Calculated properties

Within HSE06, Sr4Ca6Pd3Ir intermetallic (#1) (remark: doubtful: it includes the strain energy of another functional's geometry) is found to have an energy of mixing from Sr2Ca3Ir2 and Sr2Ca3Pd2 in the C2/m structure of -11.59 meV/atom.